First-principles data

At the DFT (r2SCAN) level, GaIrCoHf [F-43m] shows a DOS at the Fermi level of 0.28 per eV per atom.
At the DFT (r2SCAN) level, Ru4CeB4 [I4_1/acd] shows a ruthenium electric field gradient (Vzz) of -5.05 ×10²¹ V/m², a η of the EFG at Ru of 0.84, a Ru quadrupolar coupling magnitude of 56.1 MHz, a maximum ruthenium nuclear quadrupole resonance (NQR) frequency of 15.2 MHz, a boron electric field gradient (Vzz) of 0.41 ×10²¹ V/m² and a η of the EFG at B of 0.61.
According to DFT (r2SCAN), Au6LaCa2 [P6/mmm] has a maximum ρλ over the transport axes of 20.4 ×10⁻¹⁶ Ω m².
According to DFT (r2SCAN), LiBH2 [Cm] has an energy above hull (E_hull) of 57 meV per atom, a cohesion energy of 3.45 eV per atom and a density ρ of 1.06 g/cm3.
Measurements on Sn21O20H14Cl16 (R32) find a density of 4.42 g/cm³. According to DFT (r2SCAN), abhurite (Sn21O20H14Cl16) has a density ρ of 4.34 g/cm3.
According to r2SCAN+rVV10, C12H10MgO5S [C2/c] has an average QTAIM atomic volume of Mg of 4.9 Å³, an average QTAIM atomic volume of H of 5.6 Å³, an average QTAIM atomic volume of C of 11.1 Å³, an average QTAIM atomic volume of O of 17.0 Å³ and an average QTAIM atomic volume of S of 7.0 Å³.
At the r2SCAN+U level, FeP2O7 [P2_1] shows an average QTAIM atomic volume of Fe of 7.4 Å³, an average QTAIM atomic volume of P of 2.8 Å³ and an average QTAIM atomic volume of O of 16.4 Å³.
At the DFT (r2SCAN) level, Np3Rb2CsO12 [R-3m] shows an energy above hull (E_hull) of 53 meV per atom, a cohesion energy of 5.33 eV per atom, a density ρ of 5.87 g/cm3 and a spin-orbit-corrected formation energy per atom of -2.641 eV per atom.
At the r2SCAN shifted to the HSE06 gap level, Ni2ScYSb2 [Pm] shows a principal refractive index at 589 nm (axis nearly normal to the ab plane) of 4.35, an index of refraction along b at a wavelength of 589 nm of 4.33 and an index of refraction at 4° to the a-axis for a wavelength of 589 nm of 4.37.
According to DFT (r2SCAN), BiLu2O2 [I4/mmm] has an interband part of Im ε(ω) at a photon energy of 3 eV of 1.2 and an interband part of Im ε(ω) at a photon energy of 5 eV of 9.1.
According to DFT (r2SCAN), Ni5Fe2V [Fmm2] has a volume magnetization μ0M of 0.88 T and a spin polarization at EF of -63 %.
According to DFT (r2SCAN), TlPd2Li4Ge [P-4m2] has a 4d orbital population per Pd atom (occupied states) of 9.4, a centroid of the occupied Pd 4d PDOS (EF = 0) of -3.10 eV, a 6s orbital population per Tl atom (occupied states) of 1.5, a centroid of the occupied Tl 6s PDOS (EF = 0) of -7.07 eV, a 6p orbital population per Tl atom (occupied states) of 2.6 and a centroid of the occupied Tl 6p PDOS (EF = 0) of -2.09 eV.